DFT results

With HISS, we obtain for V2Mo5 (C2/m) a computed band gap of 0.00 eV.
With r2SCAN, we obtain for the neutral point defect V_Ca in Ca1 Ni1 Si3 (I4mm) (25-atom supercell, referenced to the pure elements) a defect formation energy of 3.18 eV.
Calculations on a neutral Y-on-Ag antisite in SrY2Ag2Al7 (C2/m) (36-atom cell) with r2SCAN+SOC yield a density of states within about 0.4 eV of the Fermi level of 0.388 states/eV per atom.
With r2SCAN, we obtain for a neutral Mn-on-La antisite in LaMnGe (P4/nmm) (24-atom cell, from the pure elements) (remark: doubtful: it relaxed to a cell whose proportions differ from the given one's by over 8%) a defect formation energy of 2.57 eV.
With r2SCAN, we obtain for Cu2 Ir1 Ni5 (Immm) a density of states within about 0.4 eV of the Fermi level of 1.083 states/eV per atom, a spin polarisation near the Fermi level of -42.13 % and a largest spin moment on one atom of 0.585 μB.
Calculations on Co4 Ge4 Hf3 (C2/m) with r2SCAN yield a density of states within about 0.4 eV of the Fermi level of 0.626 states/eV per atom.
Calculations on MoSeTe (Imm2) with r2SCAN+rVV10 yield a volume of 23.2 Å³ per atom.
Calculations on Co1 Sn4 (Ccce) with r2SCAN yield a density of 7.838 g/cm³, a mean distance to the nearest neighbour of 2.667 Å, a lattice constant a of 6.168 Å, a lattice constant b of 11.90 Å, a lattice constant c of 6.162 Å and a mean distance from Co to its 8 nearest neighbours of 2.671 Å.
With PBEsol, we obtain for Tl2S2Te (Cmc21) (remark: doubtful: the gap is so narrow that the bands may be inverted) a mean electron mass of 0.24 electron masses.
With r2SCAN, we obtain for the point defect Pt_Fe in Al1 Fe1 Ir1 Mn1 (R3m) (1/8 substitution) (remark: doubtful: it includes the strain energy of another functional's geometry) a substitution energy of -1.83 eV.
With r2SCAN+rVV10, we obtain for Cd substituting for Au (6-fold site) in YPdAu4 (R3m) (25% Cd) a density of states within about 0.4 eV of the Fermi level of 0.402 states/eV per atom.
With r2SCAN+SOC, we obtain for a neutral Si interstitial in LaRhPdSi2 (I-4m2) (25-atom cell, from the pure elements) (remark: doubtful: it includes the strain energy of another functional's geometry) a defect formation energy of 2.46 eV.